{"formula": "rhombohedral Ga3In2P4Sb", "sg": "R3m", "case": "uniaxial [11-20] strain of -4.5%", "xc": "PBEsol", "volume [Å³ per atom]": 23}